Simulation summary

When Ta3B4 [Immm] (crystal structure from r²SCAN, cell edges a, b, c in order of increasing length) is calculated with hybrid DFT (HSE06), the ballistic-limit conductance per cross-sectional area, current crossing the (001) plane is 0.603 ×10¹⁵ S/m², the ballistic-limit conductance per cross-sectional area, current crossing the (100) plane is 0.794 ×10¹⁵ S/m², the ballistic-limit conductance per cross-sectional area, current crossing the (010) plane is 0.699 ×10¹⁵ S/m², the ballistic-limit conductance per cross-sectional area, current crossing the (110) plane is 0.713 ×10¹⁵ S/m², the ballistic-limit conductance per cross-sectional area, current crossing the (101) plane is 0.787 ×10¹⁵ S/m² and the ballistic-limit conductance per cross-sectional area, current crossing the (011) plane is 0.693 ×10¹⁵ S/m².
We ran hybrid DFT (HSE06) on Y5Pd2In4 [Pbam] (r2SCAN structure, axes c < a < b) and found that its ballistic-limit conductance per cross-sectional area, current crossing the (111) plane is 0.400 ×10¹⁵ S/m².
When LaNiPO [P4/nmm] (at the r2SCAN equilibrium geometry) is calculated with hybrid DFT (HSE06), the ballistic-limit conductance per cross-sectional area, current crossing the (001) plane is 0.0389 ×10¹⁵ S/m², the ballistic-limit conductance per cross-sectional area, current crossing the (100) plane is 0.551 ×10¹⁵ S/m², the ballistic-limit conductance per cross-sectional area, current crossing the (110) plane is 0.501 ×10¹⁵ S/m², the ballistic-limit conductance per cross-sectional area, current crossing the (101) plane is 0.495 ×10¹⁵ S/m² and the ballistic-limit conductance per cross-sectional area, current crossing the (111) plane is 0.474 ×10¹⁵ S/m².
When LaRhAs [I41md] (at the r2SCAN equilibrium geometry) is calculated with hybrid DFT (HSE06), the ballistic-limit conductance per cross-sectional area, current crossing the (001) plane is 0.234 ×10¹⁵ S/m², the ballistic-limit conductance per cross-sectional area, current crossing the (100) plane is 0.329 ×10¹⁵ S/m², the ballistic-limit conductance per cross-sectional area, current crossing the (110) plane is 0.396 ×10¹⁵ S/m², the ballistic-limit conductance per cross-sectional area, current crossing the (101) plane is 0.335 ×10¹⁵ S/m² and the ballistic-limit conductance per cross-sectional area, current crossing the (111) plane is 0.395 ×10¹⁵ S/m².
When δ-Ni5Ga3 (a < b setting) is calculated with RPBE (remark: not checked against measurements), the ballistic-limit conductance per cross-sectional area, current crossing the (001) plane is 0.566 ×10¹⁵ S/m², the ballistic-limit conductance per cross-sectional area, current crossing the (100) plane is 0.618 ×10¹⁵ S/m², the ballistic-limit conductance per cross-sectional area, current crossing the (010) plane is 0.481 ×10¹⁵ S/m², the ballistic-limit conductance per cross-sectional area, current crossing the (110) plane is 0.556 ×10¹⁵ S/m², the ballistic-limit conductance per cross-sectional area, current crossing the (101) plane is 0.572 ×10¹⁵ S/m² and the ballistic-limit conductance per cross-sectional area, current crossing the (011) plane is 0.561 ×10¹⁵ S/m².
When Sc2Au2Sn [P4/mbm] (at the r2SCAN equilibrium geometry) is calculated with DFT-PBEsol, the ballistic-limit conductance per cross-sectional area, current crossing the (001) plane is 0.633 ×10¹⁵ S/m², the ballistic-limit conductance per cross-sectional area, current crossing the (100) plane is 0.241 ×10¹⁵ S/m², the ballistic-limit conductance per cross-sectional area, current crossing the (110) plane is 0.233 ×10¹⁵ S/m², the ballistic-limit conductance per cross-sectional area, current crossing the (101) plane is 0.595 ×10¹⁵ S/m² and the ballistic-limit conductance per cross-sectional area, current crossing the (111) plane is 0.564 ×10¹⁵ S/m².
When AuTe2I [Pmma] (structure optimized with r2SCAN, axes chosen so that a > c > b) is calculated with DFT (r2SCAN) (remark: without dispersion, so weakly bound layers or chains may lie too far apart; its Fermi surface is small, so slight doping could change this greatly), the ballistic-limit conductance per cross-sectional area, current crossing the (111) plane is 0.0382 ×10¹⁵ S/m².
When ScNiSn [P-62m] (at the r2SCAN equilibrium geometry) is calculated with DFT-PBEsol, the ballistic-limit conductance per cross-sectional area, current crossing the (0001) plane is 0.527 ×10¹⁵ S/m², the ballistic-limit conductance per cross-sectional area, current crossing the (10-10) plane is 0.102 ×10¹⁵ S/m², the ballistic-limit conductance per cross-sectional area, current crossing the (11-20) plane is 0.0992 ×10¹⁵ S/m² and the ballistic-limit conductance per cross-sectional area, current crossing the (10-11) plane is 0.459 ×10¹⁵ S/m².
When 9R Li (at the r2SCAN equilibrium geometry) is calculated with DFT (r2SCAN), the ballistic-limit conductance per cross-sectional area, current crossing the (0001) plane is 0.783 ×10¹⁵ S/m², the ballistic-limit conductance per cross-sectional area, current crossing the (10-10) plane is 0.760 ×10¹⁵ S/m², the ballistic-limit conductance per cross-sectional area, current crossing the (11-20) plane is 0.783 ×10¹⁵ S/m² and the ballistic-limit conductance per cross-sectional area, current crossing the (10-11) plane is 0.760 ×10¹⁵ S/m².
We ran DFT-PBEsol on LuAu2 [I4/mmm] (r2SCAN structure) and found that its ballistic-limit conductance per cross-sectional area, current crossing the (001) plane is 0.489 ×10¹⁵ S/m², its ballistic-limit conductance per cross-sectional area, current crossing the (100) plane is 0.457 ×10¹⁵ S/m², its ballistic-limit conductance per cross-sectional area, current crossing the (110) plane is 0.485 ×10¹⁵ S/m², its ballistic-limit conductance per cross-sectional area, current crossing the (101) plane is 0.479 ×10¹⁵ S/m² and its ballistic-limit conductance per cross-sectional area, current crossing the (111) plane is 0.484 ×10¹⁵ S/m².
We ran DFT-PBEsol on CaGe [Cmcm] (after r2SCAN structural relaxation, unit cell with c < a < b) and found that its ballistic-limit conductance per cross-sectional area, current crossing the (001) plane is 0.380 ×10¹⁵ S/m², its ballistic-limit conductance per cross-sectional area, current crossing the (100) plane is 0.261 ×10¹⁵ S/m², its ballistic-limit conductance per cross-sectional area, current crossing the (010) plane is 0.192 ×10¹⁵ S/m², its ballistic-limit conductance per cross-sectional area, current crossing the (110) plane is 0.265 ×10¹⁵ S/m², its ballistic-limit conductance per cross-sectional area, current crossing the (101) plane is 0.341 ×10¹⁵ S/m² and its ballistic-limit conductance per cross-sectional area, current crossing the (011) plane is 0.362 ×10¹⁵ S/m².
We ran DFT-PBEsol on VRh3 [Pm-3m] (remark: not checked against measurements) and found that its ballistic-limit conductance per cross-sectional area, current crossing the (001) plane is 0.862 ×10¹⁵ S/m², its ballistic-limit conductance per cross-sectional area, current crossing the (110) plane is 0.807 ×10¹⁵ S/m², its ballistic-limit conductance per cross-sectional area, current crossing the (111) plane is 0.824 ×10¹⁵ S/m² and its orientation-averaged ballistic conductance per unit area is 0.830 ×10¹⁵ S/m².
When BaAg5 [P6/mmm] (at the r2SCAN equilibrium geometry) is calculated with DFT-PBEsol, the ballistic-limit conductance per cross-sectional area, current crossing the (0001) plane is 0.660 ×10¹⁵ S/m², the ballistic-limit conductance per cross-sectional area, current crossing the (10-10) plane is 0.404 ×10¹⁵ S/m², the ballistic-limit conductance per cross-sectional area, current crossing the (11-20) plane is 0.424 ×10¹⁵ S/m² and the ballistic-limit conductance per cross-sectional area, current crossing the (10-11) plane is 0.593 ×10¹⁵ S/m².
When TaNiAs [Pnma] (r2SCAN structure, axes b < a < c) is calculated with DFT (r2SCAN), the ballistic-limit conductance per cross-sectional area, current crossing the (111) plane is 0.152 ×10¹⁵ S/m².
We ran hybrid DFT (HSE06) on BaGaGe [P63/mmc] (at the r2SCAN equilibrium geometry) and found that its ballistic-limit conductance per cross-sectional area, current crossing the (0001) plane is 0.275 ×10¹⁵ S/m², its ballistic-limit conductance per cross-sectional area, current crossing the (10-10) plane is 0.302 ×10¹⁵ S/m², its ballistic-limit conductance per cross-sectional area, current crossing the (11-20) plane is 0.301 ×10¹⁵ S/m² and its ballistic-limit conductance per cross-sectional area, current crossing the (10-11) plane is 0.301 ×10¹⁵ S/m².
When cubic antiperovskite Ca3AuN (at the r2SCAN equilibrium geometry) is calculated with LAK, the ballistic-limit conductance per cross-sectional area, current crossing the (001) plane is 0.320 ×10¹⁵ S/m², the ballistic-limit conductance per cross-sectional area, current crossing the (110) plane is 0.377 ×10¹⁵ S/m² and the ballistic-limit conductance per cross-sectional area, current crossing the (111) plane is 0.407 ×10¹⁵ S/m².
We ran DFT-PBEsol on YOsB4 [Pbam] (after r2SCAN structural relaxation, unit cell with c < a < b) and found that its ballistic-limit conductance per cross-sectional area, current crossing the (111) plane is 0.262 ×10¹⁵ S/m².
When Zr9Pt11 [I4/m] (at the r2SCAN equilibrium geometry) is calculated with hybrid DFT (HSE06), the ballistic-limit conductance per cross-sectional area, current crossing the (001) plane is 0.304 ×10¹⁵ S/m², the ballistic-limit conductance per cross-sectional area, current crossing the (100) plane is 0.269 ×10¹⁵ S/m², the ballistic-limit conductance per cross-sectional area, current crossing the (110) plane is 0.265 ×10¹⁵ S/m², the ballistic-limit conductance per cross-sectional area, current crossing the (101) plane is 0.297 ×10¹⁵ S/m² and the ballistic-limit conductance per cross-sectional area, current crossing the (111) plane is 0.291 ×10¹⁵ S/m².
We ran hybrid DFT (HSE06) on B33 TiNi [Cmcm] (r2SCAN structure, axes a < c < b) and found that its ballistic-limit conductance per cross-sectional area, current crossing the (111) plane is 0.385 ×10¹⁵ S/m².
We ran DFT (r2SCAN) on LuNiAl2 [Cmcm] (r2SCAN structure, axes a < c < b) and found that its ballistic-limit conductance per cross-sectional area, current crossing the (111) plane is 0.508 ×10¹⁵ S/m².
We ran LAK on Nb2CP MAX phase (at the r2SCAN equilibrium geometry) and found that its ballistic-limit conductance per cross-sectional area, current crossing the (0001) plane is 0.634 ×10¹⁵ S/m², its ballistic-limit conductance per cross-sectional area, current crossing the (10-10) plane is 0.585 ×10¹⁵ S/m², its ballistic-limit conductance per cross-sectional area, current crossing the (11-20) plane is 0.579 ×10¹⁵ S/m² and its ballistic-limit conductance per cross-sectional area, current crossing the (10-11) plane is 0.591 ×10¹⁵ S/m².
We ran hybrid DFT (HSE06) on LiC6 [P6/mmm] (remark: not checked against measurements) and found that its ballistic-limit conductance per cross-sectional area, current crossing the (0001) plane is 0.317 ×10¹⁵ S/m², its ballistic-limit conductance per cross-sectional area, current crossing the (10-10) plane is 0.704 ×10¹⁵ S/m², its ballistic-limit conductance per cross-sectional area, current crossing the (11-20) plane is 0.694 ×10¹⁵ S/m², its ballistic-limit conductance per cross-sectional area, current crossing the (10-11) plane is 0.537 ×10¹⁵ S/m² and its orientation-averaged ballistic conductance per unit area is 0.588 ×10¹⁵ S/m².
We ran LAK on BaMg4Si3 [P4/mmm] (r2SCAN structure) (remark: its Fermi surface is small, so slight doping could change this greatly) and found that its ballistic-limit conductance per cross-sectional area, current crossing the (001) plane is 0.0252 ×10¹⁵ S/m², its ballistic-limit conductance per cross-sectional area, current crossing the (100) plane is 0.0351 ×10¹⁵ S/m², its ballistic-limit conductance per cross-sectional area, current crossing the (110) plane is 0.0380 ×10¹⁵ S/m², its ballistic-limit conductance per cross-sectional area, current crossing the (101) plane is 0.0352 ×10¹⁵ S/m² and its ballistic-limit conductance per cross-sectional area, current crossing the (111) plane is 0.0369 ×10¹⁵ S/m².
When C15b Laves phase MgCu4Sn (at the r2SCAN equilibrium geometry) is calculated with DFT-PBEsol, the ballistic-limit conductance per cross-sectional area, current crossing the (001) plane is 0.329 ×10¹⁵ S/m², the ballistic-limit conductance per cross-sectional area, current crossing the (110) plane is 0.346 ×10¹⁵ S/m² and the ballistic-limit conductance per cross-sectional area, current crossing the (111) plane is 0.331 ×10¹⁵ S/m².
When Sc2RuIn [P4/mmm] (r2SCAN structure) is calculated with DFT (r2SCAN), the ballistic-limit conductance per cross-sectional area, current crossing the (001) plane is 0.476 ×10¹⁵ S/m², the ballistic-limit conductance per cross-sectional area, current crossing the (100) plane is 0.307 ×10¹⁵ S/m², the ballistic-limit conductance per cross-sectional area, current crossing the (110) plane is 0.349 ×10¹⁵ S/m², the ballistic-limit conductance per cross-sectional area, current crossing the (101) plane is 0.382 ×10¹⁵ S/m² and the ballistic-limit conductance per cross-sectional area, current crossing the (111) plane is 0.388 ×10¹⁵ S/m².
We ran DFT-PBEsol on IrGa2 [Cmcm] (r2SCAN-relaxed structure, a < c < b) and found that its ballistic-limit conductance per cross-sectional area, current crossing the (001) plane is 0.200 ×10¹⁵ S/m², its ballistic-limit conductance per cross-sectional area, current crossing the (100) plane is 0.587 ×10¹⁵ S/m², its ballistic-limit conductance per cross-sectional area, current crossing the (010) plane is 0.189 ×10¹⁵ S/m², its ballistic-limit conductance per cross-sectional area, current crossing the (110) plane is 0.564 ×10¹⁵ S/m², its ballistic-limit conductance per cross-sectional area, current crossing the (101) plane is 0.556 ×10¹⁵ S/m² and its ballistic-limit conductance per cross-sectional area, current crossing the (011) plane is 0.190 ×10¹⁵ S/m².
When Ca2MgPd2 [Immm] (crystal structure from r²SCAN, cell edges a, b, c in order of increasing length) is calculated with LAK, the ballistic-limit conductance per cross-sectional area, current crossing the (001) plane is 0.438 ×10¹⁵ S/m², the ballistic-limit conductance per cross-sectional area, current crossing the (100) plane is 0.543 ×10¹⁵ S/m², the ballistic-limit conductance per cross-sectional area, current crossing the (010) plane is 0.519 ×10¹⁵ S/m², the ballistic-limit conductance per cross-sectional area, current crossing the (110) plane is 0.553 ×10¹⁵ S/m², the ballistic-limit conductance per cross-sectional area, current crossing the (101) plane is 0.560 ×10¹⁵ S/m² and the ballistic-limit conductance per cross-sectional area, current crossing the (011) plane is 0.513 ×10¹⁵ S/m².
We ran DFT (r2SCAN) on CaRh2Ge2 [I4/mmm] (at the r2SCAN equilibrium geometry) and found that its ballistic-limit conductance per cross-sectional area, current crossing the (001) plane is 0.481 ×10¹⁵ S/m², its ballistic-limit conductance per cross-sectional area, current crossing the (100) plane is 0.367 ×10¹⁵ S/m², its ballistic-limit conductance per cross-sectional area, current crossing the (110) plane is 0.367 ×10¹⁵ S/m², its ballistic-limit conductance per cross-sectional area, current crossing the (101) plane is 0.391 ×10¹⁵ S/m² and its ballistic-limit conductance per cross-sectional area, current crossing the (111) plane is 0.375 ×10¹⁵ S/m².
When Pt3Sb [I4/mmm] (at the r2SCAN equilibrium geometry) is calculated with LAK, the ballistic-limit conductance per cross-sectional area, current crossing the (001) plane is 0.0591 ×10¹⁵ S/m², the ballistic-limit conductance per cross-sectional area, current crossing the (100) plane is 0.165 ×10¹⁵ S/m², the ballistic-limit conductance per cross-sectional area, current crossing the (110) plane is 0.170 ×10¹⁵ S/m², the ballistic-limit conductance per cross-sectional area, current crossing the (101) plane is 0.163 ×10¹⁵ S/m² and the ballistic-limit conductance per cross-sectional area, current crossing the (111) plane is 0.169 ×10¹⁵ S/m².
We ran DFT-PBEsol on beta′-AgZn [Pm-3m] (remark: not checked against measurements) and found that its ballistic-limit conductance per cross-sectional area, current crossing the (001) plane is 0.936 ×10¹⁵ S/m², its ballistic-limit conductance per cross-sectional area, current crossing the (110) plane is 0.914 ×10¹⁵ S/m², its ballistic-limit conductance per cross-sectional area, current crossing the (111) plane is 0.966 ×10¹⁵ S/m² and its orientation-averaged ballistic conductance per unit area is 0.935 ×10¹⁵ S/m².
We ran r2SCAN + spin-orbit coupling on SrZn2Ge2 [I4/mmm] (at the r2SCAN equilibrium geometry) and found that its ballistic-limit conductance per cross-sectional area, current crossing the (001) plane is 0.203 ×10¹⁵ S/m², its ballistic-limit conductance per cross-sectional area, current crossing the (100) plane is 0.265 ×10¹⁵ S/m², its ballistic-limit conductance per cross-sectional area, current crossing the (110) plane is 0.257 ×10¹⁵ S/m², its ballistic-limit conductance per cross-sectional area, current crossing the (101) plane is 0.260 ×10¹⁵ S/m² and its ballistic-limit conductance per cross-sectional area, current crossing the (111) plane is 0.254 ×10¹⁵ S/m².
When MgCu2-type BaPt2 (at the r2SCAN equilibrium geometry) is calculated with LAK, the ballistic-limit conductance per cross-sectional area, current crossing the (001) plane is 0.328 ×10¹⁵ S/m², the ballistic-limit conductance per cross-sectional area, current crossing the (110) plane is 0.328 ×10¹⁵ S/m² and the ballistic-limit conductance per cross-sectional area, current crossing the (111) plane is 0.322 ×10¹⁵ S/m².